Ag5Au2 (C2/m, No. 12), (100) plane strained biaxially by +2% by DFT-r2SCAN -> atomic volume 17.6 Å3/atom
Cs2UO4 (I4/mmm), +1.5% biaxial strain in the (001) plane by PBE0+SOC -> calculated smallest direct gap 4.223 eV
CrRuCo4Al2 (R-3m, No. 166) by DFT-PBEsol -> S-wave velocity of the polycrystalline material 3.407 km s⁻¹, Debye temperature derived from elastic moduli 500.6 K
LaBi2O4Cl (P4/mmm, No. 123), (001) plane strained biaxially by +0.5% by vdW-DF-C09 -> electron band mass 0.27 m0
W2MoS4Te2 (Cm, No. 8), [010] axis strained uniaxially by +1% by rev-vdW-DF2 -> atomic volume 20.5 Å3/atom
Mn2Mo3Pt2Ni3 (P4/mmm, No. 123), (110) plane strained biaxially by -2% by DFT-r2SCAN (remark: doubtful) -> atomic volume 13.4 Å3/atom
C16H12N8O2 (P-1, No. 2) by r²SCAN+D3(BJ)-ATM -> calculated E_gap 2.23 eV
ordered VReS1.5Te2.5 (P3m1, No. 156), same cell size and shape as Mo2Re2S3Te5 by rVV10 (remark: doubtful) -> net magnetization 0.16 μB/atom